DFT results

Experiment gives UO3 (P212121) a density of 8.85 g/cm³ (η, X-ray). r²SCAN+rVV10 gives high-pressure uranic oxide a crystallographic density Dx of 8.99 g/cm3, a ΔE vs. competing phases of -82 meV atom⁻¹ and a crystal binding energy relative to isolated atoms of 6.88 eV/atom.
r²SCAN+U gives RuMnO4 [I4_1md] a crystallographic density Dx of 6.11 g/cm3 and a total DOS at the Fermi energy of 0.094 per eV per atom.
r²SCAN+rVV10 gives HfTe [R-3m] a crystallographic density Dx of 9.47 g/cm3, a crystal binding energy relative to isolated atoms of 4.95 eV/atom and a total DOS at the Fermi energy of 0.71 per eV per atom.
PBE predicts that VRbF3 [P6_3/mmc] has a crystallographic density Dx of 3.75 g/cm3 and a crystal binding energy relative to isolated atoms of 4.53 eV/atom.
r²SCAN predicts that Ni2LiF5 [I4_1/amd] has a crystallographic density Dx of 3.66 g/cm3, a ΔE vs. competing phases of 95 meV atom⁻¹ and a crystal binding energy relative to isolated atoms of 4.30 eV/atom.
r²SCAN+rVV10 gives TaCs3Se5 [P6_3/m] a crystallographic density Dx of 5.33 g/cm3, a ΔE vs. competing phases of 74 meV atom⁻¹, a crystal binding energy relative to isolated atoms of 3.86 eV/atom and a total DOS at the Fermi energy of 0.46 per eV per atom.
r²SCAN predicts that NiK2O3 [Cmcm] has a crystallographic density Dx of 2.91 g/cm3 and a crystal binding energy relative to isolated atoms of 3.71 eV/atom.
Measurements on EuCsGeS4 (orthorhombic) find a density of 4.173 g/cm³ (single crystal, calculated from X-ray cell). r²SCAN+rVV10 predicts that EuCsGeS4 [P2_1] has a crystallographic density Dx of 4.10 g/cm3, a ΔE vs. competing phases of 10 meV atom⁻¹, a crystal binding energy relative to isolated atoms of 4.14 eV/atom and a total DOS at the Fermi energy of 0.22 per eV per atom.
r²SCAN+U+rVV10 gives MnLiSi2O6 [C2/c] a crystallographic density Dx of 3.48 g/cm3 and a ΔE vs. competing phases of 6 meV atom⁻¹.
r²SCAN predicts that NiMnHf2 [Fm-3m] has a crystallographic density Dx of 12.44 g/cm3, a ΔE vs. competing phases of 127 meV atom⁻¹, a crystal binding energy relative to isolated atoms of 5.35 eV/atom and a total DOS at the Fermi energy of 0.50 per eV per atom.
r²SCAN gives Li2Gd2InSn [P-6m2] a crystallographic density Dx of 6.43 g/cm3, a ΔE vs. competing phases of 36 meV atom⁻¹, a crystal binding energy relative to isolated atoms of 3.36 eV/atom and a total DOS at the Fermi energy of 0.43 per eV per atom.
r²SCAN gives lutetium orthoniobate [P2/c] a crystallographic density Dx of 7.80 g/cm3, a ΔE vs. competing phases of 5 meV atom⁻¹ and a crystal binding energy relative to isolated atoms of 7.11 eV/atom.
vdW-DF-cx predicts that Nb2AgSe4 [P3m1] has a crystallographic density Dx of 6.95 g/cm3, a ΔE vs. competing phases of 44 meV atom⁻¹ and a total DOS at the Fermi energy of 0.52 per eV per atom.
r²SCAN+U predicts that MnNi3Cl8 [P2/m] has a crystallographic density Dx of 3.25 g/cm3 and a ΔE vs. competing phases of 8 meV atom⁻¹.
Measurements on Mn2TeO6 (P42/mnm) find a density of 5.69 g/cm³ (trirutile, powder, 293 K, pycnometry). r²SCAN+U gives Mn2TeO6 [P42/mnm] a crystallographic density Dx of 5.61 g/cm3 and a ΔE vs. competing phases of -40 meV atom⁻¹.
r²SCAN+U predicts that CuIn2TiO6 [Pmmn] has a crystallographic density Dx of 6.17 g/cm3 and a ΔE vs. competing phases of 20 meV atom⁻¹.
r²SCAN gives Cu3Ir4Os [P-6m2] a crystallographic density Dx of 17.80 g/cm3, a ΔE vs. competing phases of 61 meV atom⁻¹, a crystal binding energy relative to isolated atoms of 5.98 eV/atom and a total DOS at the Fermi energy of 0.60 per eV per atom.
r²SCAN gives Co17Fe9Si6 [Fm-3m] a crystallographic density Dx of 7.87 g/cm3, a ΔE vs. competing phases of 13 meV atom⁻¹, a crystal binding energy relative to isolated atoms of 5.04 eV/atom and a total DOS at the Fermi energy of 0.17 per eV per atom.
r²SCAN gives Ag2B3AsS8 [P-4] a crystallographic density Dx of 3.77 g/cm3, a ΔE vs. competing phases of 101 meV atom⁻¹ and a crystal binding energy relative to isolated atoms of 3.87 eV/atom.
r²SCAN+rVV10 predicts that Au2Rb3I [P-3m1] has a crystallographic density Dx of 5.01 g/cm3, a ΔE vs. competing phases of 80 meV atom⁻¹ and a crystal binding energy relative to isolated atoms of 2.59 eV/atom.
r²SCAN gives MoScB4 [Cmmm] a crystallographic density Dx of 5.16 g/cm3, a ΔE vs. competing phases of 131 meV atom⁻¹, a crystal binding energy relative to isolated atoms of 6.38 eV/atom and a total DOS at the Fermi energy of 0.06 per eV per atom.
r²SCAN+rVV10 gives Cs3W2Br9 [R3m] a crystallographic density Dx of 5.42 g/cm3 and a crystal binding energy relative to isolated atoms of 3.54 eV/atom.
r²SCAN+rVV10 predicts that KPdGe2 [R-3m] has a crystallographic density Dx of 5.10 g/cm3, a ΔE vs. competing phases of 98 meV atom⁻¹, a crystal binding energy relative to isolated atoms of 3.64 eV/atom and a total DOS at the Fermi energy of 0.53 per eV per atom.
PBE predicts that GaCo2Li [Fm-3m] has a crystallographic density Dx of 7.10 g/cm3, a ΔE vs. competing phases of 145 meV atom⁻¹, a crystal binding energy relative to isolated atoms of 3.60 eV/atom and a total DOS at the Fermi energy of 1.37 per eV per atom.